LiTiPd2 (No. 225) was studied in DFT (PBEsol), where its density equals 7.90 g/cm³ and its states at Fermi level equals 0.87 per eV per atom.